- Sn5MgTe6 [C2/m]: r2SCAN+rVV10 phonon cut-off frequency ν_max 181 1/cm, highest zone-centre LO frequency 179 1/cm